Simulation summary

Crystal & System & Functional & Remark & Cu 2p3/2 core-level binding energy relative to E$_{F}$ (calibrated against one experimental peak) [eV] & XPS chemical shift of Cu 2p3/2 from the substrate component [eV] \\
\hline
pristine Cu(111) & surface Cu atom (bonded to 9 Cu, and to Al of the adsorbate; level with the adsorbate-free surface's top heavy atom; Cu-Cu 2.47 to 2.57 Å, Cu-adsorbate Al 2.83 Å) beside the adsorbed product of the step AlMe3 → AlMe2* + Me*, θ = 1.14 nm⁻² & PBEsol ΔSCF on r²SCAN+rVV10 geometries & its lab check passed, but had no case like this; the product may have lower forms & 932.62 & -0.20 \\